When the gas-phase dissociation Y(OH)(OEt)2⁻ → Y(OEt)2 + OH⁻ is calculated with ωB97M-V//ωB97X-D3(BJ) (remark: not checked against measurements), the D(0 K) is 3.92 eV. We ran ωB97M-V/SMD//B3LYP-D4 with no outer waters on the aqueous conversion of [Cd(C3H3O4)(H2O)5]⁺ (octahedral, singlet, ligand bound by 1 carboxyl O, protonated at carboxyl O) to [Cd(C3H3O4)(H2O)6]⁺ (pentagonal bipyramidal, singlet, ligand bound by 1 carboxyl O, protonated at carboxyl O) (balanced by liquid water; ligand, in any protonation state: malonate) (remark: not checked against measurements) and found that its Gibbs energy change under standard-state conditions at 25 °C is 16.8 kJ/mol.